Computed values

When MgPH (C2) is calculated with DFT-HSE06, the theoretical minimum vertical gap between the valence and conduction bands is 3.28 eV and the theoretical fundamental gap including spin–orbit effects is 2.85 eV.